Computed values

compound, case, method, length of the newly formed Ge–H bond in the product [Å]
H-terminated Ge(111) (one H per surface Ge atom), "etch step (*Ge)GeHF2 + HCl(g) → *GeH + GeHClF2(g) (HCl breaking the last Ge-Ge back bond), 1.25 nm² cell", r2SCAN+rVV10, 1.54